Computed values

According to AM05, Al4In2PSb5 in Aem2 (remark: doubtful: it includes the strain energy of another functional's geometry) has a mixing enthalpy with respect to Pmm2 In6PSb5 and Pmm2 Al6PSb5 of 3.619 meV per atom.